DFT results

Within r²SCAN, a BiAuO2(010) slab (space group C2/c) is found to have a ΔE_ads of H2O of -0.55 eV. Within r2SCAN+U, a BaNd2CoO5(013) slab (space group Immm) (remark: with the H2O split) is found to have a ΔE_ads of H2O of -1.64 eV. The (10-10) surface of Sc2Ge3O9 (space group P63/mcm) was studied in r²SCAN, where its ΔE_ads of H2O equals -0.94 eV. Within r²SCAN, a Sc2Sn3O9(10-10) slab (space group P6_3/mcm) (remark: with the H2O split) is found to have a ΔE_ads of H2O of -1.45 eV.